First-principles data

PBE0-D3(BJ) run on gas-phase reaction GeMe3(tBu) → GeMe3 + tBu finished: interatomic distance from germanium to the carbon atom of the leaving ligand in the reactant = 1.983 Å, overall Wiberg-Mayer bond order between the leaving ligand and the rest of the complex = 0.83, relaxed stretching force constant of the bond being broken = 231 N/m, Bader fragment charge of the leaving ligand before dissociation = -0.37 e, ΔE_elec for dissociation into unrelaxed fragments = 331 kJ mol⁻¹
PBE0-D3(BJ) run on gas-phase reaction GeMe3(acac) → GeMe2(acac) + Me, acac: acetylacetonato finished: interatomic distance from germanium to the carbon atom of the leaving ligand in the reactant = 1.949 Å, overall Wiberg-Mayer bond order between the leaving ligand and the rest of the complex = 0.88, relaxed stretching force constant of the bond being broken = 255 N/m, Bader fragment charge of the leaving ligand before dissociation = -0.40 e, ΔE_elec for dissociation into unrelaxed fragments = 377 kJ mol⁻¹